formula & system & functional & remark & total binding energy of the two co-adsorbed molecules before reaction (negative if bound) [eV] & energy of the separated products relative to the separated reactants [eV] \\
\hline
a-SiO$_2$ surface, OH coverage 4.1 nm⁻² & etch step (*O)2SiF(OH) + HF(g) + H2O(g) → (*O)2SiF2 + H2O(g) + H2O(g) (HF replacing OH, with H2O as the proton's relay), 1.45 nm² cell, Si site starting with one 1.59 Å bond to F and 1.59, 1.61 and 1.63 Å bonds to O & r²SCAN+rVV10 & not checked against measurements; one patch of a glass that a learned potential made; one site of one small amorphous model; the reference surface relaxed to a lower form; the surface is metastable, as it has a lower form & -1.43 & -0.29 \\